At the LDA on r2SCAN+rVV10 geometries level, a free-standing (111) film of 8 cation layers cut from non-polar orthorhombic (Pbcn) Hf0.5Zr0.5O2 (indexed on a 4.9 × 5.7 × 5.2 Å cell, Hf and Zr in alternate planes, bare) (remark: not checked against measurements) shows an E_rel of the parent crystal (reference: bulk monoclinic P21/c) of 194.4 meV per cation.